Simulation summary

1. zinc rhodium oxide (ZnRh2O4) in Fd-3m, Al(Zn) defect: HSE (remark: further charges may be stable) (1+/0) defect level above the top of the valence band 2.64 eV, (1+/0) defect level below the bottom of the conduction band 0.26 eV
2. In2Li2SiSe6 in Cc, Cr(Li) defect, site 4a at 0 0.1 0, in the growth that favours it most: r²SCAN+rVV10 with HSE06 band edges E_form at the VBM (q = -3) 9.73 eV
3. ZnxPd1−xS (x = 0.633) in F-43m, random alloy: r²SCAN (remark: The cell didn't keep the structure that is given, since its atoms lie 0.35 Å (rms) from their sites and it was strained by 6%, so its values are those of a distorted form) energy of mixing 64.1 meV/atom, alloy interaction parameter 0.552 eV per shared site, net spin moment m_s 0.00 μ_B/atom, calculated density 4.89 g/cm3, volume in excess of the Vegard's law prediction -1.7 %
4. β-germanium nitride, V(Ge) defect: r²SCAN with HSE06 band edges no. of unpaired e⁻ (charge 0) 0.00, no. of unpaired e⁻ (charge -1) 1, no. of unpaired e⁻ (charge -2) 0.00, no. of unpaired e⁻ (charge -3) 1, no. of unpaired e⁻ (charge -4) 0.00
5. trirutile-type magnesium bismuthate, O(i) defect: HSE (remark: further charges may be stable) (2+/1+) defect level above the top of the valence band 0.86 eV, (2+/1+) defect level below the bottom of the conduction band 0.18 eV
6. calcium orthovanadate (Ca3V2O8) in C2/m: r²SCAN nearest-neighbour bond length d(V–O) 1.68 angstrom, nearest-neighbour bond length d(Ca–O) 2.24 angstrom
7. silicon carbide (SiC) in P6_3mc, vacancy-assisted diffusion of substitutional sulfur on silicon sites, 4H, singly positive, unpaired electrons: 1: HSE migration barrier within the (0 0 1) plane 6.17 eV, highest saddle-point energy for solute jumps 1.94 eV
8. hocartite (SnFeAg2S4), migration of the silver interstitial, ion charge: 1, path: the easiest: r²SCAN on a learned potential's paths migration barrier 0.04 eV
9. germanium (Ge), migration of the hydrogen interstitial, diamond-cubic, singly negative: r²SCAN E_m (3D) 0.60 eV
10. Hf2N2S in P-3m1, Hf(i) defect: r²SCAN with HSE06 band edges (remark: further charges may be stable) no. of unpaired e⁻ (charge +4) 0.00, no. of unpaired e⁻ (charge +3) 1, no. of unpaired e⁻ (charge +2) 0.00, no. of unpaired e⁻ (charge 0) 0.00
11. Al2Ga3Ca3 in Cmcm, (010) surface plane, 2 Ca termination above 2 Ga: r²SCAN specific surface energy 0.7 J m⁻²
12. Al2CuAgTe4 in I-42m, V(Te) defect, in the growth that favours it most: r²SCAN+rVV10 with HSE06 band edges ΔH_f (E_F = E_VBM + E_g/2) 2.14 eV
13. Ba2GeS4 in Pnma, Al(Ge) defect: r²SCAN+rVV10 with HSE06 band edges (remark: The perfect crystal gains by a distortion that a defect or a carrier set off in another calculation, so it is probably unstable at 0 K, and these numbers are for the undistorted form) emission linewidth at 300 K for electron capture by the 0 charge state 0.47 eV
14. TiO2, Ti migration by the vacancy mechanism, anatase, charge -4: r²SCAN (remark: not checked against measurements) migration barrier for a nearest-neighbor hop of 3.05 Å 1.89 eV
15. Mg2Mo3O8 in P63mc, F on O's site, site 2a at 0 0 0.08, in the growth that favours it most: r²SCAN with HSE06 band edges (remark: further charges may be stable) ΔH_f (E_F = E_VBM + E_g/2) 0.49 eV
16. HgZnS2 in Pmn21, Li on Hg's site: HSE (0/1-) defect level above the top of the valence band 0.03 eV, (0/1-) defect level below the bottom of the conduction band 1.46 eV